Computed values

- hexagonal SnZnSSe in P63mc: DFT-r2SCAN heat of formation -0.5 eV atom⁻¹